DFT results

ZnCdSi in Fmmm | GGA-PBEsol | volume 18 A^3/atom
GaBi in F-43m, keeping the GaSb lattice | GGA-PBE (remark: doubtful) | DOS near EF (about ±0.2 eV) 0.070 states/eV per atom